Simulation summary

DFT (PBEsol) run on H1 O1 Sc1 Se1 (P2_1/m) (remark: without LO-TO splitting) finished: top zone-centre optical mode = 3400 cm⁻¹